Calculations on a surface O atom (bonded to 2 Sn, and to Mo of the adsorbate; 0.2 Å above the adsorbate-free surface's top heavy atom) beside reacted MoF6 (split into F5Mo (on O and Sn) and F (on Sn)) on bare rutile-phase SnO2 (110) substrate (adsorption density 0.78 nm⁻²) with r2SCAN+rVV10 (remark: other products may be lower) yield a bond length d(O-Sn) of 2.33 angstrom and an O–Mo bond length to the adsorbate of 1.82 angstrom.